Calculated properties

| Compound | Space group | Theory | Result |
|---|---|---|---|
| Ca12MgCu6 | Im-3 | r2SCAN | states at the Fermi level per eV per atom of its element (Ca 3d) 0.57; states at the Fermi level per eV per atom of its element (Cu 3d) 0.042 |
| MgGa | I41/a, tetragonal | r2SCAN | states at the Fermi level per eV per atom of its element (Ga 4s) 0.064; states at the Fermi level per eV per atom of its element (Ga 4p) 0.42 |
| Ba5Ge4 | C2/m, monoclinic | r2SCAN | states at the Fermi level per eV per atom of its element (Ba 5d) 0.22; states at the Fermi level per eV per atom of its element (Ge 4s) 0.010; states at the Fermi level per eV per atom of its element (Ge 4p) 0.097 |
| La2Co3As4 | P-4m2, tetragonal | r2SCAN | states at the Fermi level per eV per atom of its element (La 5d) 0.37; states at the Fermi level per eV per atom of its element (La 4f) 0.081; states at the Fermi level per eV per atom of its element (Co 3d) 0.60; states at the Fermi level per eV per atom of its element (As 4s) 0.020; states at the Fermi level per eV per atom of its element (As 4p) 0.18 |